Calculated properties

Pt7InGe2Bi2 (I4/mmm, #139) by DFT-r2SCAN → ΔH_f -0.36 eV atom⁻¹
Zr3Ti13 (Amm2) by DFT-r2SCAN → ΔH_f 0.06 eV atom⁻¹
NpBrCl2 (Cc) by r2SCAN+U → ΔH_f -2.21 eV atom⁻¹
Pd3Fe2 (Cmcm, #63) by DFT-r2SCAN → ΔH_f -0.11 eV atom⁻¹
BiAgSrBa (F-43m, #216) by r2SCAN+rVV10 → ΔH_f -0.75 eV atom⁻¹
EuZn2Sn2 (P4/nmm) by DFT-r2SCAN → ΔH_f -0.40 eV atom⁻¹
Zn2NiY8 (C2/m, #12) by DFT-r2SCAN → ΔH_f -0.16 eV atom⁻¹
Pd5Mn2As (Pbam, #55) by DFT-r2SCAN → ΔH_f -0.45 eV atom⁻¹